Simulation summary

RuNiAl2 (P4/mmm), (110) surface, 12.6 Å film
functional: DFT (PBEsol)
average nearest-neighbor distance: 2.493 Å
film thickness t from the outermost nuclear positions: 10.54 Å
closest atom–atom distance: 2.416 Å

Sc2AlGaSiO8 (No. 8)
functional: DFT (PBEsol)
formation enthalpy: -2.85 eV/atom

Be2YN2Br (No. 187), neutral point defect Vac_N, 24-atom supercell, referenced to the pure elements
functional: TPSS
remark: doubtful: it includes the strain energy of another functional's geometry
formation energy: 2.86 eV

rhombohedral graphite (carbon) (No. 166), neutral point defect Vac_C, (0001) biaxial strain ε = -0.75%, 32-atom cell, relative to the pure elements
functional: MACE-MPA-0 (machine-learned potential)
remark: doubtful: it includes the strain energy of another functional's geometry
formation energy: 7.03 eV
experiment: C (graphite, P63/mmc): vacancy formation energy 7 eV (experimental estimate)

hexagonal diamond silicon (11-20) surface (No. 194), 5.7 Å thick hydrogen-passivated film
functional: HSE06@PBE
conduction band minimum below the vacuum level: 2.74 eV

m-hafnium oxide (0 1 0) surface, 7.8 Å thick layer
functional: HSE06@PBE
VBM depth below vacuum: 4.93 eV

TiTaRuCo (No. 99), point defect Ni_Co, dopant: Ni, 12.5%
functional: DFT (PBEsol)
density of states N(E) averaged over approximately EF ± 0.4 eV: 0.858 states/eV per atom
spin polarization near the Fermi level: 5.19 %
total spin moment per cell: 5.772 Bohr magnetons
maximum site-projected spin moment: 0.921 Bohr magnetons

NbMo2S3Se3 (Cm), sheet, 1 layer
functional: DFT (LDA)
computed VBM–CBM gap: 0.00 eV